First-principles data

Q: What does PBE0-D3(BJ)//ωB97X-D3(BJ) give for gaseous Ni(NMe2)2 (name: bis(dimethylamido)nickel) (remark: not checked against measurements; a ground state's spin is unsure)?
A: The first vertical ionization energy is 6.72 eV, the ionization energy (adiabatic) is 6.64 eV, the EA (vertical) is 1.09 eV and the adiabatic electron affinity is 1.22 eV.

Task: estimate the rev-vdW-DF2 result for CH3NC(CH3)NC* → CH2NC(CH3)NC* + H* on Ru(10-15) (remark: this method missed its lab check).
Answer: activation energy (Ea) relative to the adsorbed reactant state 0.40 eV

Q: What does RPBE//rev-vdW-DF2 give for IrF6* → IrF5* + F* on Ir(111) precovered with 9.7 F/nm² (surface cell area 1.03 nm²)?
A: The activation energy (Ea) relative to the adsorbed reactant state is 0.72 eV, the transition-state energy relative to the gas-phase reactant is 0.11 eV and the change in transition-state energy from the clean surface, with both energies relative to the gas is 0.84 eV.

Task: estimate the rev-vdW-DF2 result for MoO((CH3)3CN)* → Mo((CH3)3CN)* + O* on Mo(110) (remark: the saddle has no imaginary mode on a rigid slab; the barrier may be too low, as DFT didn't follow the whole path; an earlier saddle may be higher).
Answer: Mo–O distance in the transition state, breaking bond 3.02 Å, q_ads(TS), net Bader charge -1.66 e and E_ZPE(TS) − E_ZPE(IS) -0.02 eV

Task: estimate the DFT-HSE06 result for a nitrogen interstitial (N_i) in beta-Ga2O3 (charge +1, spin 1, about Cs symmetry, nucleus: O with 4 Ga at 1.89 to 2.10 Å, 2.81 Å from the atom with the most spin, mean of 2 alike).
Answer: principal component of A(¹⁷O) with the smallest absolute value -2.62 MHz, ¹⁷O HFC principal value Aii (second largest in magnitude) -2.79 MHz, largest-magnitude principal value of the ¹⁷O hyperfine tensor -9.64 MHz and core-polarisation term of the isotropic ¹⁷O HFCC 1.72 MHz

Q: What does r2SCAN-D4//ωB97X-D3(BJ) give for the gas-phase dissociative ionization e⁻ + AlMe(iBu) → AlMe⁺ + iBu + 2 e⁻ (remark: not checked against measurements)?
A: The thermochemical threshold at 0 K is 9.37 eV.

Task: estimate the r2SCAN+rVV10 result for an V(100) substrate with a pseudomorphic Zr coating (1 ML) (remark: the slab's magnetism may be an artefact).
Answer: work function Φ 4.14 eV, shortest adlayer–V(substrate) interatomic distance, first adlayer 2.81 Å, Bader charge q per atom, first atomic layer 0.17 e, absolute Hirshfeld spin moment per atom of the top layer 0.56 μ_B and Ed − EF of the surface layer 1.60 eV

Q: What does one-shot HSE06 on r2SCAN+rVV10 orbitals and geometries give for a free-standing (101) film of 6 cation layers cut from tetragonal (P42/nmc) HfO2 (indexed on a 3.6 × 3.6 × 5.2 Å cell, bare, doped with 1 Ti for Hf per 45 Å² cell, dopants in the middle layers) (remark: not checked against measurements)?
A: The E_sol (from rutile TiO2, releasing m-HfO2) is 0.242 eV per Ti.

Task: estimate the r2SCAN+rVV10 result for Si(110), with one H on each top Si atom, after replacing 7.2 H per nm² by F (1.25 nm² cell).
Answer: mean net atomic charge (Bader) before modification, surface Si that gains 1 added F neighbors 0.67 e, mean atoms-in-molecules (AIM) Bader charge after the modification for surface Si having 1 added F in its coordination shell 0.85 e, average backbond length to Si before the modification for surface Si bound to 1 of the added F (intact backbonds only) 2.346 Å and post-modification average Si–Si back-bond distance (unbroken bonds) at surface Si sites with 1 added F 2.350 Å

Q: What does r2SCAN-D4//PBE0-D3(BJ) give for the gas-phase reaction ZrCpBr3 → ZrCpBr2 + Br (remark: not checked against measurements)?
A: The ΔH_diss(298 K) of the bond is 393.5 kJ/mol.

Task: estimate the LAK on r2SCAN geometries result for an In atom (neighbours O at 2.04, 2.09, 2.29 and 2.44 Å; H at 1.72 Å; nearest metal Zn at 3.12 Å; 1.72 Å from the defect) at an O vacancy holding two H (charge 0; as two H on metals; the missing O was bonded to 2 In and 1 Zn; nearest metals In at 2.0 Å, Zn at 2.1 Å, In at 2.1 Å, Zn at 3.6 Å and Zn at 3.6 Å) in a-InGaZnO4 at a low density of 5.53 g/cm³ (remark: such values missed their lab check, which had only other elements; a learned potential made the glass).
Answer: C_Q (e²qQ/h) of ¹¹⁵In -485 MHz and asymmetry ηQ of the quadrupole coupling tensor 0.55

Q: What does scalar-relativistic r2SCAN give for an isolated pair of neutral C and K atoms (lowest electronic state found, relative to the separate atoms) (remark: not checked against measurements)?
A: The pair potential V(r) at r = 0.8 Å is 72.80 eV, the pair potential V(r) at r = 0.9 Å is 43.26 eV, the pair potential V(r) at r = 1 Å is 26.15 eV, the pair potential V(r) at r = 1.1 Å is 16.24 eV, the pair potential V(r) at r = 1.2 Å is 10.41 eV and the pair potential V(r) at r = 1.3 Å is 6.883 eV.

Q: What does ωB97M-V without VV10//ωB97X-D3(BJ) give for gaseous Ta(NEt)F3 (name: (ethylimido)trifluorotantalum)?
A: The permanent dipole moment is 1.44 D.

Task: estimate the RPBE//r2SCAN+rVV10 result for the reaction SiCl2(g) + H* → SiHCl2* (insertion in a surface bond) at a surface Si atom on H-passivated Si(001)-(2×1) with one P atom immediately below the reaction site (2.36 nm² surface cell) (remark: not checked against measurements).
Answer: reactant adsorption energy (negative if bound) 0.33 eV

Task: estimate the r2SCAN+rVV10 result for acetic acid adsorbed on AlN(0001), with NH2 on three in four of the top Al atoms and NH3 on the rest (1.00 nm² cell) (remark: not checked against measurements; the polar slab has an unscreened field).
Answer: adsorption energy of the intact molecule, negative when bound -0.63 eV

Q: What does B2GP-PLYP-D3(BJ)//ωB97X-D3(BJ) give for gaseous FeBr(CO)4 (name: bromotetracarbonyliron) (remark: not checked against measurements; the double hybrid and the other functionals disagree)?
A: The EA (vertical) is 3.12 eV, the adiabatic electron affinity is 3.92 eV and the vertical detachment energy of the anion is 4.58 eV.